DFT-LDA run on Ba-Rh-Cu compound BaRhCu2, (11-20)-cut slab, around 8 Å in thickness, indices relative to the ordered structure's axes finished: work function = 3.1 eV
DFT-LDA run on Ir-Co compound IrCo [R-3m, #166], (0001) surface plane, 8.3 Å thick film (remark: doubtful: it includes the strain energy of another functional's geometry) finished: γ_surf = 2.9 J m-2
SevenNet-0 (machine-learned potential) run on Nb4MoGe3 (niobium molybdenum germanide) [I4/mcm, #140], (101) surface plane, 9.0 Å thick film finished: γ_surf = 1.6 J m-2
r²SCAN run on Ca3TaO6 (calcium tantalum oxide) [R-3, #148], neutral native O interstitial, periodic cell with 40 atoms finished: largest displacement of a host atom = 0.596 Å
GGA-PBEsol run on Ni-Cu compound Ni3Cu [Pmm2, #25], Co at the Ni position (site 1 of 3), 1-in-24 replacement finished: substitutional energy = 0.2 eV
vdW-DF-cx run on Y2Pt4Al3Ge (yttrium platinum aluminum germanide) [P-4m2, #115] finished: electronic DOS in a window of about ±0.4 eV centered on the Fermi energy = 0.462 states/eV per atom
r²SCAN run on GeTe (germanium(II) telluride) [P4/m, #83], (100) surface plane, 11.1 Å thick film finished: CBM depth below vacuum = 4.1 eV [lab value: GeTe (R3m): electron affinity 4.2 eV (2e+20 carriers per cm³, from Al-Al2O3-GeTe junction, tunnelling)]
M05-2X run on Al5NP4 [I-4, #82], neutral Al vacancy defect (next to 1 N), periodic cell with 30 atoms finished: theoretical largest Eg near the Fermi energy = 2.977 eV, theoretical HOMO-LUMO gap = 2.977 eV, total magnetic moment per cell = 1 Bohr magnetons, maximum local spin moment = 0.276 Bohr magnetons
r²SCAN+rVV10 run on FeNi14Si [P4/mmm], neutral H interstitial, 32-atom cell, from the pure elements (remark: doubtful: it includes the strain energy of another functional's geometry) finished: E_f = 0.1 eV
HSE06+D3(BJ) run on ZnSb2Te [R3m, #160], Br at the Te position, 1-in-7 replacement (remark: doubtful: it includes the strain energy of another functional's geometry) finished: substitutional energy = -0.2 eV
r²SCAN+D3(BJ) run on Ti2Sn2SSe7 [P3m1], neutral Se interstitial, 36-atom cell (remark: doubtful: the cells may differ in a second way, such as a distortion that only some of them made, so their differences needn't come from the stated change) finished: largest displacement of a host atom = 2.174 Å
GGA-PBEsol run on Li3PSO3 [Cm, #8] finished: mean electronic dielectric constant ε∞ = 3.147, n∞ (orientational average) = 1.774
SOGGA run on La2Ni2Ga [Cmmm], neutral La vacancy, 30-atom cell, from the pure elements (remark: doubtful: it includes the strain energy of another functional's geometry) finished: E_f = 3.7 eV
r²SCAN+SOC run on Ir-Rh-Pt compound Ir3Rh3Pt [R-3, #148], (0001) surface plane, 8.8 Å thick film finished: theoretical Eg = 0.0 eV
HSE run on GeSi3 [Pmm2, #25], neutral Si vacancy defect (next to 2 Ge and 2 Si), periodic cell with 32 atoms (remark: doubtful: the moment doesn't fit the electron count, so bands are partly filled on this k-mesh) finished: theoretical largest Eg near the Fermi energy = 0.292 eV, theoretical HOMO-LUMO gap = 0.000 eV, total magnetic moment per cell = 0.999 Bohr magnetons, maximum local spin moment = 0.198 Bohr magnetons
r²SCAN run on Ca-Ga-Al compound Ca2Ga5Al3 [P-4m2, #115], neutral Al antisite on the Ga site (site 3 of 4), periodic cell with 30 atoms finished: mean outward displacement of first-shell atoms from the defect site = 0.021 Å, largest displacement of a host atom = 0.059 Å